First-principles data

formula, symmetry, functional, mean electron mass [electron masses]
Rb5AgO2Te, P4/mmm, DFT-PBEsol, 0.48